- monoclinic Sc31AsO64 (space group Cm, monoclinic): hybrid DFT (HSE06) calculated band gap including spin-orbit coupling 4.24 eV
- orthorhombic CaCd7O8 (space group Fmm2, orthorhombic): hybrid DFT (HSE06) calculated band gap including spin-orbit coupling 1.37 eV, crystallographic density Dx 6.42 g/cm³, energy above the convex hull of competing phases 19 meV per atom
- monoclinic Mg16Zn7BeSe16S8 (space group Pm, monoclinic): r2SCANh calculated band gap including spin-orbit coupling 3.72 eV, crystallographic density Dx 3.49 g/cm³, energy above the convex hull of competing phases 35 meV per atom
- orthorhombic Sr24Sb8(BTeO2)(BO3)7 (space group Amm2, orthorhombic): r2SCANh calculated band gap including spin-orbit coupling 2.73 eV, crystallographic density Dx 4.33 g/cm³, energy above the convex hull of competing phases 73 meV per atom
- Sr24Nb15O60(PO4) (space group R3m): hybrid DFT (HSE06) calculated band gap including spin-orbit coupling 5.83 eV
- In18Mo2SeO36 (space group P-3): hybrid DFT (HSE06) calculated band gap including spin-orbit coupling 3.28 eV, crystallographic density Dx 7.02 g/cm³, energy above the convex hull of competing phases 43 meV per atom
- Ba8CaSn7O16 (space group P1): r2SCANh calculated band gap including spin-orbit coupling 2.29 eV, crystallographic density Dx 5.88 g/cm³, energy above the convex hull of competing phases 122 meV per atom
- orthorhombic Ga15Mo8BO48 (space group Fmm2, orthorhombic): r2SCANh calculated band gap including spin-orbit coupling 1.95 eV, crystallographic density Dx 5.87 g/cm³, energy above the convex hull of competing phases 115 meV per atom
- monoclinic BiCu4Al3(SO4)8 (space group C2/m, monoclinic): r2SCANh calculated band gap including spin-orbit coupling 2.65 eV, crystallographic density Dx 3.44 g/cm³, energy above the convex hull of competing phases 73 meV per atom
- tetragonal ordered Mg0.875Hg0.0625Zn0.0625O (space group P4/mmm, tetragonal): hybrid DFT (HSE06) calculated band gap including spin-orbit coupling 2.97 eV, crystallographic density Dx 4.60 g/cm³, energy above the convex hull of competing phases 72 meV per atom
- triclinic TiGe16Si15S48 (space group P1, triclinic): hybrid DFT (HSE06) calculated band gap including spin-orbit coupling 2.31 eV
- rhombohedral Ba24Bi15NbO64 (space group R3m, rhombohedral): hybrid DFT (HSE06) calculated band gap including spin-orbit coupling 3.03 eV
- monoclinic ordered Ag5Ge0.125Si0.875O4 (space group Cm, monoclinic): r2SCANh calculated band gap including spin-orbit coupling 1.55 eV, crystallographic density Dx 7.45 g/cm³, energy above the convex hull of competing phases 2 meV per atom
- orthorhombic Hf7Sn8GeO32 (space group Fmmm, orthorhombic): r2SCANh calculated band gap including spin-orbit coupling 3.96 eV, crystallographic density Dx 8.00 g/cm³, energy above the convex hull of competing phases 41 meV per atom
- tetragonal ordered Ag2CdGe0.25Si0.75S4 (space group I-4m2, tetragonal): r2SCANh calculated band gap including spin-orbit coupling 1.92 eV, crystallographic density Dx 4.59 g/cm³, energy above the convex hull of competing phases 16 meV per atom
- monoclinic ordered Bi2In0.75Al0.25NbO7 (space group P2/m, monoclinic): hybrid DFT (HSE06) calculated band gap including spin-orbit coupling 2.56 eV, crystallographic density Dx 8.00 g/cm³, energy above the convex hull of competing phases 68 meV per atom
- monoclinic Al31Ge16SbTe16 (space group P2, monoclinic): HSEsol calculated band gap including spin-orbit coupling 0.81 eV, crystallographic density Dx 4.09 g/cm³, energy above the convex hull of competing phases 36 meV per atom
- tetragonal Ag8Cd15Al8SnS32 (space group I-4, tetragonal): HSEsol calculated band gap including spin-orbit coupling 1.46 eV, crystallographic density Dx 4.44 g/cm³, energy above the convex hull of competing phases 19 meV per atom
- Cd8ZnBe7O16 (space group I-4): r2SCANh calculated band gap including spin-orbit coupling 2.49 eV, crystallographic density Dx 6.25 g/cm³, energy above the convex hull of competing phases 117 meV per atom
- tetragonal Mg7Hg8GeSi16As32 (space group I-4, tetragonal): r2SCANh calculated band gap including spin-orbit coupling 0.59 eV, crystallographic density Dx 5.16 g/cm³, energy above the convex hull of competing phases 36 meV per atom
- tetragonal Sr20Au7SbO32 (space group I-42m, tetragonal): r2SCANh calculated band gap including spin-orbit coupling 1.02 eV, crystallographic density Dx 6.92 g/cm³, energy above the convex hull of competing phases 75 meV per atom
- trigonal ordered Ba0.125Sr0.875Ta4O11 (space group P312, trigonal): hybrid DFT (HSE06) calculated band gap including spin-orbit coupling 4.87 eV
- monoclinic KCu7Ga8O16 (space group C2/m, monoclinic): DFT (r2SCAN) calculated band gap including spin-orbit coupling 1.31 eV
- cubic Ag24(NO4)(PO4)7 (space group I23, cubic): r2SCANh calculated band gap including spin-orbit coupling 1.41 eV, crystallographic density Dx 6.43 g/cm³, energy above the convex hull of competing phases 28 meV per atom
- Sr24Hf5TiO36 (space group P-3): hybrid DFT (HSE06) calculated band gap including spin-orbit coupling 4.82 eV
- monoclinic TlAg7Ga8O16 (space group C2/m, monoclinic): r2SCANh calculated band gap including spin-orbit coupling 1.94 eV, crystallographic density Dx 7.60 g/cm³, energy above the convex hull of competing phases 28 meV per atom
- monoclinic Ba16TiSn7O32 (space group C2/m, monoclinic): r2SCANh calculated band gap including spin-orbit coupling 4.53 eV, crystallographic density Dx 6.58 g/cm³, energy above the convex hull of competing phases 3 meV per atom
- Na15AgPt8H16F64 (space group C2): hybrid DFT (HSE06) calculated band gap including spin-orbit coupling 3.81 eV
- monoclinic LaNb3O9 (space group C2/m, monoclinic): hybrid DFT (HSE06) calculated band gap including spin-orbit coupling 3.32 eV, crystallographic density Dx 5.14 g/cm³, energy above the convex hull of competing phases 18 meV per atom; vs experiment: LaNb3O9 (perovskite): band gap = 3.22 eV
- tetragonal ordered Mg0.5Hg0.4375Zn0.0625SiAs2 (space group I-4, tetragonal): r2SCANh calculated band gap including spin-orbit coupling 1.62 eV, crystallographic density Dx 5.01 g/cm³, energy above the convex hull of competing phases 11 meV per atom
- Y12BiIn11S36 (space group Pm): HSE06+D3 calculated band gap including spin-orbit coupling 2.43 eV, crystallographic density Dx 3.87 g/cm³, energy above the convex hull of competing phases 135 meV per atom
- monoclinic Y12Bi3PaO28 (space group C2/m, monoclinic): r2SCANh calculated band gap including spin-orbit coupling 3.11 eV, crystallographic density Dx 6.47 g/cm³, energy above the convex hull of competing phases 34 meV per atom